{"compound": "silver at the Σ5 [001](210) symmetrical tilt grain boundary in fcc rhodium", "system": "substitutional (Rh replaced), solute loading 6.19 atoms per nm²", "method": "DFT (r2SCAN)", "nearest-neighbour Ag–Rh spacing (minimum) [Å]": 2.81, "Bader charge q_B of the Ag impurity [e]": 0.07, "solute-induced expansion normal to the boundary (relative to the clean boundary) [Å]": 0.18}